Simulation summary

compound  case  theory  remark  oxygen K-edge XAS onset (0.25 Mb cross-section threshold) [eV]  normalized first moment of the O K-edge XAS spectrum over 528–548 eV [eV]  O K-edge XAS peak position (1st of 2 peaks) [eV]  position of the 2nd of 2 oxygen K-edge absorption peaks [eV]
amorphous In-Ga-Zn-O (In:Ga:Zn = 4:2:3)  O atom (neighbours Ga at 1.79 Å (which has 4 O), Zn at 2.03 Å (4 O), In at 2.06 Å (5 O); 2.32 Å from the defect) at an O vacancy (charge +2; the missing O was bonded to 2 In, 1 Ga and 1 Zn; nearest metals Ga at 2.1 Å, In at 2.4 Å, In at 2.5 Å, Zn at 2.7 Å and In at 3.0 Å), 1 eV broadening, energy scale calibrated to ZnO's measured peak  r²SCAN with a full core hole  such values missed their lab check; a learned potential made the glass  531.91  538.53  535.2  546.8
amorphous In-Ga-Zn-O (In:Ga:Zn = 1:1:2)  O atom (neighbours Ga at 1.82 Å (which has 4 O), Zn at 1.94 Å (4 O), In at 2.10 Å (5 O)), defect-free, quenched sample 2, 1 eV broadening, energy scale calibrated to ZnO's measured peak  r²SCAN with a full core hole  such values missed their lab check; a learned potential made the glass  532.03  538.50  536.3  540.2